Computed values

SevenNet-0 (machine-learned potential) predicts that Hf2TiNbN in P4/mmm has a B_0 of 141 GPa.
SevenNet-l3i5 (machine-learned potential) predicts that SrCa2N2 in P-3m1 has a B_0 of 64 GPa.
MACE-MPA-0 (machine-learned potential) gives BiGaO₂S in #99 a B_0 of 100 GPa.
DFT (PBEsol) predicts that LiMgP in #166 has a B_0 of 51 GPa.